Calculated properties

PET-OMat-S (machine-learned potential) run on HfTiGeSi3 (space group C2) (remark: without LO-TO splitting) finished: highest zone-center phonon frequency = 368 cm⁻¹
DFT (r2SCAN) run on Ba5Sb2OSe (space group P4/mmm) (remark: without LO-TO splitting) finished: highest zone-center phonon frequency = 229 cm⁻¹
PET-OMat-S (machine-learned potential) run on Zn5S3SeTe (space group R3m) (remark: without LO-TO splitting) finished: highest zone-center phonon frequency = 315 cm⁻¹
LDA+SOC run on Cd3N2 (space group P-3m1) finished: density of states within about 0.2 eV of the Fermi level = 0.098 states/eV per atom